At the LDA level, zinc-blende-type AlN alloyed with Zn and Sn at cation fractions of 25% and 25%, respectively (stress-free, Al₂₄Zn₁₂Sn₁₂N₄₈ SQS supercell, one configuration) (remark: the same calculation in HSE06 missed its lab check) shows a computed band gap (counting any defect levels) of 0.69 eV.
At the harmonic transition-state theory on rev-vdW-DF2 level, the reaction Ru(cymene)(tmm)* → Ru(tmm)* + cymene* on Ru(0001) precovered with 10.1 H per nm² (1.59 nm² cell, cymene: p-cymene, tmm: trimethylenemethane) (remark: this method missed its lab check on clean surfaces' barriers; the search may have missed a lower arrangement of the layer; any barrier to entering the layer is left out; DFT didn't follow the whole path; may be too fast, as any rise to the separated fragments isn't counted) shows a log10 of the reaction probability per collision from the gas (300 °C, if the layer doesn't block it) of -2.0.
At the PBEsol on HSE06 geometries level, Al on C's site next to Be on C's site in C (space group Fd-3m) (charge 0, spin 1/2, about Cs symmetry, nucleus: C with 3 C at 1.50 to 1.51 Å and 1 Al at 1.97 Å, with the most spin) shows an isotropic ¹³C hyperfine coupling a of 51.1 MHz, an axial ¹³C hyperfine coupling b (A∥ = a + 2b) of 32.1 MHz and a net spin on the atom (in its Voronoi cell) of 0.274 electrons.
At the r2SCAN on r2SCAN+rVV10 geometries level, an N atom (bonded to H, C and Si; one of 2 alike) of intact adsorbed SiH2(NHtBu)2 on fluorinated (-111) surface of monoclinic HfO₂ with 18.3 F atoms per nm² (surface coverage 0.76 nm⁻²) (remark: the surface is metastable, as it has a lower form; a bond of the surface opens) shows a Bader charge of N (ground state) of -1.59 e, a Bader charge of N (with the core hole, counting its charge) of -1.37 e, an adsorbate's gain of Bader electrons with the core hole (which overstates the charge transfer) of 0.10 and a range of the initial-state N 1s shifts over the like atoms (highest less lowest) of 0.12 eV.
At the PBEsol ΔSCF on HSE06 geometries level, a Zn atom (bonded to 3 O at 1.83 to 2.08 Å and 1 N at 2.02 Å; bonded to the added N; 0.2 Å into the amorphous InGaZnO4 from the interface) at N on O's site with added H (charge 0; 0.7 Å into the amorphous InGaZnO4 from the interface) in a stack of amorphous Al₂O₃ film on amorphous InGaZnO₄ (remark: atoms' shifts narrowly missed their lab check; one small model of the interface; includes a wider rearrangement of the stack) shows a core-level Zn 2p binding-energy shift (relative to the mean line inside the amorphous InGaZnO4 without the defect) of 0.19 eV, an initial-state part of the Zn 2p shift (relative to the mean line inside the amorphous InGaZnO4 without the defect) of 0.22 eV and a final-state (screening) part of the Zn 2p shift (relative to the mean line inside the amorphous InGaZnO4 without the defect) of -0.03 eV.
At the rev-vdW-DF2 level, Si3H8 adsorbed on Ni-terminated δ-Ni2Si(100) (axes b < a < c) precovered with 13.4 Si per nm² (1.05 nm² cell) shows a longest Si-H bond length within the adsorbate of 1.50 Å and a Si-Si bond length within the adsorbate of 2.35 Å.
At the optB88-vdW//rev-vdW-DF2 level, Zr(C₂H₅)Cl₃* → ZrCl₃* + C₂H₅* on aluminum-terminated D0₂₃-phase ZrAl₃(110) (remark: the same calculation in rev-vdW-DF2 missed its lab check) shows an activation barrier from the adsorbed reactant of 0.63 eV.
According to r2SCAN, an O atom (of a hydroxyl; neighbours In at 2.08 Å (which has 5 O), In at 2.32 Å (6 O), In at 2.39 Å (6 O); H at 1.013 Å; 1.01 Å from the defect) at interstitial H (charge +1; as a hydroxyl; nearest metals Zn at 2.5 Å, In at 2.6 Å, In at 2.6 Å, In at 2.7 Å and In at 3.1 Å) in amorphous In-Zn oxide (In:Zn = 1:1) (remark: not checked against measurements; a learned potential made the glass; includes a lasting rearrangement of the glass; without the cell's charged background, about 0.2 eV higher per unit of positive charge; with the core hole its sign may differ) has an initial-state O 1s binding-energy shift (relative to its element's mean in the defect-free film) of 0.76 eV and an initial-state O 1s binding-energy shift (relative to the same atom without the defect) of 0.77 eV.
According to r2SCAN+rVV10//rev-vdW-DF2, H transfer from adsorbed Si₃H₈ to the Ni/Si-terminated NiSi(010) surface (unit cell with b < a < c) to give SiH₃SiHSiH₃* and H* (remark: not checked against measurements; an adsorbate has partly split; the surface itself rearranges) has a reaction energy (each species adsorbed separately) of -1.33 eV.
At the RPBE//r2SCAN+rVV10 level, the reaction AsH2C(CH3)3(g) + Cl* → AsHC(CH3)3* + HCl(g) (exchange with a surface group; the molecule's H atom bonds to the surface group's Cl atom, and the rest of the molecule stays on the surface) at a surface Ga atom on (110) surface of GaP, otherwise clean (H on an adjacent P atom, 1.25 nm² surface cell) (remark: not checked against measurements) shows an adsorption energy before reaction (negative if bound) of -0.20 eV and a reaction energy (from the separated reactants to the separated products) of 1.06 eV.
According to RPBE at r2SCAN's lattice, a C–Y defect pair (CO–YZr) in ordered Hf₀.₅Zr₀.₅O₂ (space group Pc) (polar orthorhombic phase, Hf and Zr in alternate (001) planes, charge +2, at a 4-fold site of O, C1 symmetry, local vibrational mode: the highest of 2) (remark: its lab check passed, but had no case like this) has a harmonic wavenumber of 1028 cm-1.
According to PBEsol on rescaled r2SCAN geometries, a free-standing 2.86 nm thick (001) film of Ru2Al3 (space group I4/mmm) (20 atomic layers, both faces Al-terminated and cut 1.26 Å above the next Ru layer) (remark: not checked against measurements) has an excess energy over the bulk crystal (0 K) of 0.084 eV/atom and an excess energy per nominal surface area (0 K) of 1.43 J/m².
At the optB88-vdW//rev-vdW-DF2 level, the reaction SiH3CH3* → CH3* + SiH3* on Co/Si-terminated CoSi(100) precovered with 1.9 (EtCp) per nm² (1.56 nm² cell) (remark: the same calculation in rev-vdW-DF2 missed its lab check on clean surfaces' barriers; it may split as it lands) shows an activation barrier from the adsorbed reactant of 1.00 eV.
At the rev-vdW-DF2 level, an ordered monolayer of the thiol C11H25NS (R-SH → RS* + ½ H2, R = 11-aminoundecyl) on clean Al(111) (Γ = 4.84 molecules nm⁻², 1/cell) (remark: not checked against measurements) shows a work function of the uncoated surface of 4.32 eV.
At the HISS level, As on O's site in wurtzite ZnO (space group P63mc) (net spin 2 μB at charge +1 and 1 μB at charge 0) (remark: the carrier changes its orbital on the way; from an extrapolated curve; such barriers missed their lab check, and real ones can be far lower) shows a classical capture barrier from the configuration-coordinate curves (electron capture at charge +1) of 0.22 eV and a classical capture barrier from the configuration-coordinate curves (hole capture at charge 0) of 0.49 eV.
According to HSE06, Si at the B position (SiB) in cubic boron nitride (charge 0, spin 1/2, about C3v symmetry, nucleus: N with 4 B at 1.57 Å, 4.67 Å from the atom with the most spin) (remark: this charge is never the stable one; the cell is far too small for this state) has a principal ¹⁴N hyperfine value (smallest in size) of 13.9 MHz, a principal ¹⁴N hyperfine value (middle in size) of 13.9 MHz, a principal ¹⁴N hyperfine value (largest in size) of 14.0 MHz and a core-polarization part of the isotropic ¹⁴N hyperfine coupling of 0.36 MHz.
At the HSE06 on r2SCAN geometries level, an O atom (bonded to 1 In, 2 Ga and 1 Zn; 3.54 Å from the defect) at interstitial H (charge +1; as a hydroxyl; nearest metals Ga at 2.4 Å, Ga at 2.5 Å, Ga at 2.5 Å, Zn at 2.6 Å and In at 3.1 Å) in amorphous In-Ga-Zn oxide (In:Ga:Zn = 1:3:2) (remark: such values missed their lab check; a learned potential made the glass) shows a quadrupole coupling C_Q of ¹⁷O of 1.82 MHz.
According to r2SCAN, a free-standing 2.95 nm thick (110) film of TiAl (space group P4/mmm) (indices of the four-atom cell, 21 atomic layers, both faces Al-terminated, 300 K, current along [1-10]) (remark: not checked against measurements; magnetic here, unlike the bulk, perhaps spuriously; functionals differ widely on its moments) has a ballistic conductance per width (Fermi level shifted by -0.2 eV) of 23.9 G₀/nm, a ballistic conductance per width (Fermi level shifted by -0.1 eV) of 23.8 G₀/nm, a ballistic conductance per width (Fermi level shifted by +0.1 eV) of 23.9 G₀/nm and a ballistic conductance per width (Fermi level shifted by +0.2 eV) of 24.1 G₀/nm.
According to HSE06 on r2SCAN geometries, an O atom (bonded to 1 In and 3 Zn; 2.78 Å from the defect) at interstitial H (charge -1; as H on metal; nearest metals Zn at 1.7 Å, In at 1.9 Å, Zn at 2.8 Å, Zn at 3.0 Å and Zn at 3.4 Å) in amorphous In-Zn-O with In:Zn = 2:1 (remark: such values missed their lab check; a learned potential made the glass; usually not the lowest form at this charge; includes a lasting rearrangement of the glass; the sign means little, as η is near 1) has a quadrupole coupling C_Q of ¹⁷O of 1.85 MHz.
According to r2SCAN+rVV10, the reaction Zn-O + H2 → Zn-H + H-O of one molecule with one Zn-O bond in InGaZnO₄ glass (at one 2.05 Å bond chosen for a low-lying TS, where the attacked Zn has 4 O neighbors and the leaving O has 2 Ga and 2 Zn, at 99°, 113° and 126° to the bond) (remark: this method missed its lab check on reaction energies; a learned potential made the glass; other bonds change too; the search is unsure in glasses with a metal; reducing the cations instead may be far more favourable) has a free energy of reaction (each gas at 1 bar, 25 °C) of 1.04 eV, a free energy of reaction (each gas at 1 bar, 400 °C) of 1.52 eV and a free energy of reaction (each gas at 1 bar, 900 °C) of 2.16 eV.
At the r2SCAN level, a C–Mo defect pair (CO–MoIn) in bixbyite indium oxide (space group Ia-3) (defect charge +1, In site with CN = 6, host d(In–O) = 2.13–2.23 Å) shows a Bader charge of O (one atom 3.3 Å from the defect's centre) of -1.29 e, a Bader charge of O (one atom 3.5 Å from the defect's centre) of -1.27 e, a Bader charge of O (mean over 2 atoms 3.6 Å from the defect's centre) of -1.28 e, a Bader charge of O (mean over 2 atoms 3.7 Å from the defect's centre) of -1.28 e, a Bader charge of In (one atom 3.7 Å from the defect's centre) of 1.93 e and a Bader charge of O (one atom 3.8 Å from the defect's centre) of -1.28 e.
At the HSE06 on r2SCAN geometries level, an O atom (bonded to 1 In and 2 Ga; 2.73 Å from the defect) at an O vacancy with one H 4.4 Å away (charge +1; as H on metal; the missing O was bonded to 1 In and 2 Ga; the metals nearest to the vacant site are Ga at 2.1 Å, Ga at 2.5 Å, In at 2.7 Å, In at 3.1 Å and Ga at 3.2 Å) in amorphous In-Ga-O with In:Ga = 2:1 (remark: such values missed their lab check; a learned potential made the glass) shows a quadrupole coupling C_Q of ¹⁷O of 4.75 MHz.
At the r2SCAN level, a Ga atom (bonded to 4 O; to 5 O without the defect; 2.52 Å from the defect) at an O vacancy holding one H (charge +1; as H on metal; the missing O was bonded to 4 Ga; nearest metals Ga at 1.9 Å, Ga at 2.2 Å, Ga at 2.3 Å, Ga at 2.5 Å and Ga at 3.3 Å) in amorphous In-Ga-O with In:Ga = 1:5 (remark: not checked against measurements; a learned potential made the glass; without the cell's charged background, about 0.2 eV higher per unit of positive charge; with the core hole its sign may differ) shows an initial-state Ga 1s binding-energy shift (relative to its element's mean in the defect-free film) of 0.25 eV and an initial-state Ga 1s binding-energy shift (relative to the same atom without the defect) of 0.20 eV.
According to HSE06 on r2SCAN geometries, an In atom (bonded to 5 O; 3.56 Å from the defect) at an O vacancy holding one H (charge -1; as H on metal; the missing O was bonded to 1 In and 3 Zn; nearest metals Zn at 1.3 Å, In at 2.0 Å, Zn at 2.1 Å, Zn at 2.3 Å and Zn at 3.1 Å) in amorphous In-Zn-O with In:Zn = 1:3 (remark: such values missed their lab check, which had only other elements; a learned potential made the glass; it may ionize in a larger cell; metals trap two of the electrons, and in HSE06 such forms are almost never as stable as charge +1) has a quadrupole coupling C_Q of ¹¹⁵In of 131 MHz.
At the HSE06 level, a Si vacancy near the interface of pseudomorphic Si on Si0.75Ge0.25(001) (7.6 Å into the Si0.75Ge0.25 from interface 1, at a site bonded to 1 Ge + 3 Si) (remark: one site in one model) shows a net spin moment (charge state -1) of 3 μB, a shortest distance across the vacancy, Si-Ge (charge state -1) of 3.37 Å and a largest Hirshfeld spin of one atom, on Si (charge state -1) of 0.42 μB.
At the transition-state theory on r2SCAN+rVV10 with PBEsol's prefactor level, a single molybdenum adatom at a close-packed step of V(110) (remark: this method missed its lab check on barriers; the adatom is metastable, as it's lower once it enters or rearranges the surface; the prefactor is assumed, and may be tenfold off) shows a rate per path of descending the step by exchange (25 °C) of 4.6e+09 s⁻¹, a rate per path of descending the step by exchange (100 °C) of 1.5e+10 s⁻¹ and a rate per path of descending the step by exchange (250 °C) of 6.2e+10 s⁻¹.
At the RPBE on rescaled r2SCAN geometries level, Cl hopping between interstitial positions in trigonal Ni₂Al₃ (space group P-3m1) (remark: not checked against measurements; the lowest interstitial has a host atom off its site, which may take a high barrier to reach; in the undisturbed crystal it would dissolve less, bind to vacancies much more strongly and perhaps move faster; the barrier for three-dimensional diffusion is at rougher settings; one hop wasn't confirmed by a DFT saddle, so a barrier may be higher; reaching this path from the most stable site may cost more) shows a migration barrier for diffusion in three dimensions (without zero-point energy) of 3.22 eV and a migration barrier for diffusion in three dimensions (with zero-point energy from r2SCAN) of 3.21 eV.
According to HSE06, a Ca–Mn defect pair (CaGa–MnGa) in wurtzite gallium nitride (minimum-energy configuration at every charge state) (remark: not checked against measurements) has a transition level above valence band (0/-1) of 1.39 eV, a pressure coefficient of the transition level's height above the valence band (0/-1) of 15 meV/GPa and a pressure coefficient of the transition level's depth below the conduction band (0/-1) of 24 meV/GPa.
At the PBE0-D3(BJ)//ωB97X-D3(BJ) level, a ligand-exchange intermediate for CoCl₂(g) + Al(C₂H₅)₃(g) → Co(C₂H₅)Cl(g) + Al(C₂H₅)₂Cl(g) (quartet, with both the old and the new bonds) (remark: not checked against measurements) shows an enthalpy at 298 K relative to the separated reactants of -144.4 kJ/mol.
According to ωB97M-V//r2SCAN+rVV10, the reaction Sc* + 3 F* + 3 HBr(g) → Sc vacancy + ScBr3(g) + 3 HF(g) at a top Sc atom (originally bonded to 6 F) on six-coordinated surface site of ScF₃(100) (1.62 nm^2 surface supercell) (remark: r2SCAN+rVV10 missed its lab check on which materials etch; includes a rearrangement of the surface; the vacancy's form may be peculiar to r2SCAN+rVV10) has an overall reaction energy per atom removed of 4.94 eV.
According to ωB97X-D3(BJ), gaseous Pd(NH2)(hfac)⁺ (doublet, cation of: amido(hexafluoroacetylacetonato)palladium) has a Pd-N distance of 1.934 Å, a shortest Pd-O distance (center to ligand) of 1.934 Å, a longest Pd-O distance (center to ligand) of 1.947 Å, a smallest N-Pd-O angle of 87 degrees, a largest N-Pd-O angle of 178 degrees and a O-Pd-O angle of 95 degrees.
According to transition-state theory on RPBE//r2SCAN+rVV10, the reaction Ga(CH3)2* → GaCH3* + CH3* (decomposition of an adsorbed fragment; the group's CH3 moves to a surface Ge atom that is three or more bonds from its site, and its Ga atom bonds to a surface Ge atom that is bonded to its site) at neighbouring atoms of two dimers in one row (Ge-Ga(CH3)2 and Ge-CH3) on otherwise clean Ge(001)-2×1 (2.56 nm² cell) (remark: r2SCAN+rVV10 missed its lab check on barriers; a lower path may exist; the surface rearranged as it relaxed) has a log10 of the rate constant of crossing the barrier in s⁻¹ (300 °C) of 5.3, a log10 of the rate constant of crossing the barrier in s⁻¹ (400 °C) of 6.3 and a log10 of the rate constant of crossing the barrier in s⁻¹ (500 °C) of 6.9.